Computed values

hydroxylated α-Al2O3(0001) slab carrying 15.3 bridging OH groups per square nanometer of surface, adsorbed product of the step O-H* + Zr(NEtMe)4 → O-Zr(NEtMe)3* + HNEtMe, adsorbate coverage of 0.73 per nm² | r2SCAN on r2SCAN+rVV10 geometries (remark: the product may have lower forms) | vacuum level with the adsorbate relative to that of the adsorbate-free surface 0.57 eV
amorphous HfO2 with 6.7 F atoms/nm², intact adsorbed SiMe2(NMe2)2, adsorbate coverage of 0.84 per nm² | r2SCAN on r2SCAN+rVV10 geometries (remark: one small patch, and a learned potential made the glass; the surface is metastable, as it has a lower form) | vacuum level with the adsorbate relative to that of the adsorbate-free surface -1.41 eV